DFT results

compound  space group  functional  result
Br4GeS2Y4  P-3m1  DFT (r2SCAN)  formation energy -1.98 eV per atom
CoNi2Ti  Cmcm  DFT (r2SCAN)  crystallographic density D_x 8.13 g/cm3; energy relative to competing phases 28 meV per atom; cohesive energy 5.03 eV per atom; DOS at the Fermi level 0.46 per eV per atom
BaN2Sn  R-3m  hybrid DFT (HSE06)  calculated bandgap energy 1.80 eV
ordered HfI0.5Br1.5  Pmn2_1  r²SCAN+rVV10  formation energy -1.17 eV per atom